First-principles data

compound  space group  case  method  average electronic part of the relative permittivity  polarization-averaged long-wavelength refractive index  ne − no
rhombohedral Zn₂Ga₃AlO₈  R3̄m, No. 166  +3% (0001) biaxial strain  r²SCAN+D4  3.781  1.944  -0.052